Computed values

Compound & Space group & Case & Method & Result \\
\hline
InAl2P2As & P3m1, no. 156 & (11-20) surface plane, film thickness 4.0 Å & GGA-PBE & calculated E_g (direct) 2.177 eV \\
In2NP & P3m1, no. 156 & (11-20) surface plane, film thickness 9.7 Å & r²SCAN & E_surf 0.5 J/m² \\